First-principles data

| Crystal | Symmetry | Functional | Result | observed |
|---|---|---|---|---|
| K2SeS4 | C2/m | r2SCAN+rVV10 | formation energy -0.7 eV per atom | - |
| RbAu | I41/amd | r²SCAN | density 6.49 g/cm³; cohesive energy 2.41 eV/atom | RbAu (CsCl type, Pm-3m): density = 6.78 g/cm³ |
| LaAcI2 | P-3m1 | r2SCAN+rVV10 | density 7.39 g/cm³; energy above competing phases 0 meV/atom; cohesive energy 4.00 eV/atom; states at Fermi level 0.39 per eV per atom | - |
| D019 Ti3Ga | - | isotropic Eliashberg theory in PBEsol | superconducting temperature by isotropic Eliashberg theory 0.0 K | - |
| Ti2MoPdCd | I4mm | PBEsol | logarithmic mean energy of the phonons that couple 17.8 meV; product of λ and the phonons' mean square energy 154 meV²; thermodynamic critical field at 0 K 0 mT | - |
| KGeSb | P63mc | r2SCAN+rVV10 | density-of-states mass of the electrons 0.49 mₑ; electron mass in the lightest direction 0.19 mₑ; electron mass in the heaviest direction 0.46 mₑ; electrons' distance to the next band at their edge 0.57 eV; density-of-states mass of the holes 1.01 mₑ; hole mass in the lightest direction 0.14 mₑ | - |
| AgZn2GaTe4 | I-4 | r2SCAN+rVV10 | volume 29 Å³ per atom | - |
| SrCuSbOSe2 | P21/m | r2SCAN+rVV10 | density 5.94 g/cm³; energy above competing phases -10 meV/atom; cohesive energy 4.18 eV/atom | - |